* SiSn in I-4m2, no. 119, at 6 GPa: WC N(E) within ~0.2 eV of EF 0.387 states/eV per atom, average vF 12.68 10⁵ m/s
* GeOP2Si in P21, no. 4: r2SCAN meta-GGA enthalpy of formation -0.65 eV atom⁻¹
* Ba3Hf2O9Sn in P-3m1, no. 164: DFT (PBEsol) enthalpy of formation -3.05 eV atom⁻¹
* Al2TiO5 in Cmc21, +2% uniaxial strain along [010]: DFT (PBEsol) (remark: doubtful) hole conductivity effective mass (directional harmonic mean) 1.176 m_e